Simulation summary

## ZrWO₅ in P1̄, #2
r2SCAN+rVV10 results
net moment: 0.00 μB per atom

## ZnSnS in P21
r2SCAN+rVV10 results
volume: 24.4 Å³ per atom

## CsAgMoS₄ in P4/n, #85
hybrid DFT (HSE06) results
theoretical least direct gap: 2.10 eV

## BaCd2(AsO4)2 in R-3
DFT (r2SCAN) results
bulk modulus: 62 GPa